DFT results

* In2CuAg2 (C2/m): PET-OMat-S (machine-learned potential) Hill shear modulus 19.92 GPa, E_Hill 54.24 GPa, Poisson's ratio (Voigt–Reuss–Hill average) 0.361, polycrystalline P-wave velocity 3.227 km s⁻¹, polycrystalline transverse sound velocity 1.503 km s⁻¹, θD from elastic constants 188.3 K
* RuLaSbO6 (P312): optPBE-vdW Hill shear modulus 50.00 GPa, E_Hill 133.3 GPa, second-order elastic constant C11 232.8 GPa, second-order elastic constant C12 125.4 GPa, second-order elastic constant C13 93.39 GPa, second-order elastic constant C33 151.6 GPa
* AlCoFe6 (P4/mmm): SevenNet-l3i5 (machine-learned potential) Hill shear modulus 69.56 GPa, E_Hill 188.6 GPa, second-order elastic constant C11 337.6 GPa, second-order elastic constant C12 100.1 GPa, second-order elastic constant C13 209.2 GPa, second-order elastic constant C33 250.8 GPa
* LuCa3NP2 (Immm): MACE-MPA-0 (machine-learned potential) Hill shear modulus 45.51 GPa, E_Hill 110.5 GPa, Poisson's ratio (Voigt–Reuss–Hill average) 0.214, polycrystalline P-wave velocity 5.563 km s⁻¹, polycrystalline transverse sound velocity 3.356 km s⁻¹, θD from elastic constants 395.5 K
* ZnFeBa2N (P4/mmm): SevenNet-l3i5 (machine-learned potential) (remark: not the ground state) Hill shear modulus 26.06 GPa, E_Hill 66.32 GPa, second-order elastic constant C11 72.57 GPa, second-order elastic constant C12 18.78 GPa, second-order elastic constant C13 18.44 GPa, second-order elastic constant C33 234.9 GPa
* CuPdPSeS (Cmc21): SevenNet-0 (machine-learned potential) (remark: doubtful: it relaxed to a cell whose proportions differ from the given one's by over 8%) Hill shear modulus 14.95 GPa, E_Hill 41.55 GPa, Poisson's ratio (Voigt–Reuss–Hill average) 0.390, polycrystalline P-wave velocity 3.857 km s⁻¹, polycrystalline transverse sound velocity 1.639 km s⁻¹, θD from elastic constants 208.1 K
* Ni9PdCo2 (P4/mmm): SevenNet-0 (machine-learned potential) Hill shear modulus 70.16 GPa, E_Hill 190.0 GPa, second-order elastic constant C11 262.5 GPa, second-order elastic constant C12 195.2 GPa, second-order elastic constant C13 191.2 GPa, second-order elastic constant C33 270.8 GPa
* MoVSi3C5 (P3m1): PET-MAD-S 1.6 (machine-learned potential) Hill shear modulus 106.7 GPa, E_Hill 274.1 GPa, second-order elastic constant C11 382.0 GPa, second-order elastic constant C12 113.1 GPa, second-order elastic constant C13 120.0 GPa, second-order elastic constant C33 438.9 GPa
* AlTlCs2Cl6 (P4/mmm): PET-OMAD-S (machine-learned potential) Hill shear modulus 8.94 GPa, E_Hill 23.30 GPa, second-order elastic constant C11 42.71 GPa, second-order elastic constant C12 10.56 GPa, second-order elastic constant C13 7.07 GPa, second-order elastic constant C33 42.53 GPa
* VLaSrO4 (I4mm): SevenNet-0 (machine-learned potential) Hill shear modulus 58.61 GPa, E_Hill 153.5 GPa, energy relative to the Cmmm phase -7.25 meV atom⁻¹, Poisson's ratio (Voigt–Reuss–Hill average) 0.309, polycrystalline P-wave velocity 6.061 km s⁻¹, polycrystalline transverse sound velocity 3.183 km s⁻¹
* AlAgBa2 (R3m): MACE-MPA-0 (machine-learned potential) Hill shear modulus 6.80 GPa, E_Hill 17.54 GPa, second-order elastic constant C11 29.77 GPa, second-order elastic constant C12 8.53 GPa, second-order elastic constant C13 8.47 GPa, second-order elastic constant C33 18.17 GPa
* AlCoRuZr (F-43m): PET-OMat-S (machine-learned potential) Hill shear modulus 87.12 GPa, E_Hill 224.7 GPa, second-order elastic constant C11 300.9 GPa, second-order elastic constant C12 116.3 GPa, second-order elastic constant C44 83.81 GPa, Poisson's ratio (Voigt–Reuss–Hill average) 0.289